First-principles data

## dissociation of cyclo[C(CH₂)CHCHCHCH]* into cyclo[C(CH)CHCHCHCH]* and H* on the Si-terminated PtSi(011) surface (axes b < a < c)
rev-vdW-DF2 results
remark: this method missed its lab check
activation barrier relative to the adsorbed reactant: 2.01 eV
Ea,app (from the gas-phase reactant): -0.80 eV

## glassy InGaZnO₄, In atom (with a share of the trapped electrons; neighbours O at 2.10, 2.21, 2.34 and 2.41 Å; nearest metal In at 2.98 Å; 2.09 Å from the defect) at an O vacancy holding one H (charge -1; as H on metal; the missing O was bonded to 2 Ga and 1 Zn; nearest metals In at 2.0 Å, In at 2.1 Å, In at 2.4 Å, Ga at 2.8 Å and Ga at 3.5 Å)
DFT-r2SCAN results
remark: such values missed their lab check, which had only other elements; a learned potential made the glass; it may ionize in a larger cell; metals trap two of the electrons, and in HSE06 such forms are almost never as stable as charge +1; the sign means little, as η is near 1
¹¹⁵In NMR quadrupolar coupling parameter C_Q: 396 MHz
asymmetry ηQ of the quadrupole coupling tensor: 0.93

## the aqueous cleavage of the Ge-O bond of Ge(OH)3-OSiH3 (a cluster model of SiGe's oxide) by H2SO4, 3 further explicit waters, etchant at 1 mol/L, its parts already together, associative path
PBE0-D3(BJ)/SMD//B3LYP-D4 results
remark: this method missed its lab check
activation free energy at 25 °C (largest rise from the reactants or any earlier minimum): 40.9 kJ mol⁻¹
log10 of the pseudo-first-order Eyring rate constant per bond in s⁻¹ at 25 °C and 1 mol/L preassociated etchant: 5.6

## SiH3 adsorbed on Si-terminated C54-TiSi2(111) precovered with 8.8 Br per nm², 1.36 nm² cell
optB88-vdW//rev-vdW-DF2 results
remark: the same calculation in rev-vdW-DF2 missed its lab check on clean surfaces; the surface itself rearranges; an adsorbed state may be short-lived; the layer has a lower arrangement that the search missed; the search may have missed a lower arrangement of the layer; may include a further rebuilding of the surface; the layer is metastable
formation energy relative to SiH₄(g) and H₂(g): 0.40 eV
adsorption energy relative to that on the clean surface (positive = destabilized): 0.74 eV